{"compound": "Ba3Sc2WO9", "space_group": "P-3m1", "system": "neutral oxygen vacancy (next to 2 Sc), periodic cell with 30 atoms", "method": "r2SCAN+rVV10", "net spin magnetisation per cell [μB]": 1.947, "largest atomic spin magnetic moment [μB]": 0.238}
{"compound": "ZrRuCoGa", "space_group": "F-43m", "method": "HSE06", "density of states within about 0.4 eV of the Fermi energy [states/eV per atom]": 0.058}
{"compound": "(100) CuZn2Al surface", "space_group": "Pmmn", "system": "t_film = 4.3 Å", "method": "r²SCAN", "density of states within about 0.2 eV of the Fermi energy [states/eV per atom]": 0.345}
{"compound": "TaNbCN", "space_group": "P63mc", "system": "neutral carbon vacancy, 32-atom supercell, referenced to the pure elements", "method": "optB88-vdW", "remark": "doubtful: it includes the strain energy of another functional's geometry", "E_f [eV]": 1.48}
{"compound": "HfNbMnCo", "space_group": "F-43m", "method": "HSE06", "largest atomic spin magnetic moment [μB]": 1.715}
{"compound": "tetragonal germanium monophosphide", "method": "HISS", "density of states within about 0.2 eV of the Fermi energy [states/eV per atom]": 0.169, "Fermi-surface average of vF [10⁵ m/s]": 17.66}
{"compound": "Al2O3", "space_group": "Pbcn", "system": "V substituting for Al, 1 in 16", "method": "HSE06", "lattice parameter a [Å]": 7.027, "b-axis lattice constant [Å]": 4.811, "c lattice constant [Å]": 4.951, "average distance from the dopant site to its 6 nearest neighbors [Å]": 2.001, "volumetric strain based on volume per atom [%]": 1.161}
{"compound": "(11-20) BaPdZn2 surface", "space_group": "R3m", "system": "t_film = 8.8 Å", "method": "r2SCAN+SOC", "electron work function [eV]": 2.91}
{"compound": "MgYPd5P2", "space_group": "P4/mmm", "method": "LDA", "remark": "doubtful: it includes the strain energy of another functional's geometry", "E_form [eV per atom]": -0.91}
{"compound": "InMnI3", "space_group": "C2/m", "method": "PBEsol", "remark": "not the ground state; without LO-TO splitting", "highest phonon wavenumber at q = 0 (without LO–TO splitting) [cm⁻¹]": 224}
{"compound": "La2Zn3Ga4Sn", "space_group": "C222", "system": "Li substituting for Ga (site 2 of 3), 1 in 12", "method": "r2SCAN+SOC", "density of states within about 0.4 eV of the Fermi energy [states/eV per atom]": 0.296}
{"compound": "scheelite-type strontium molybdate(VI)", "system": "rhenium on the strontium site, substitution level 1/4", "method": "PBEsol", "remark": "doubtful: the moment doesn't fit the electron count, so bands are partly filled on this k-mesh", "net spin magnetisation per cell [μB]": 0.778, "largest atomic spin magnetic moment [μB]": 0.408}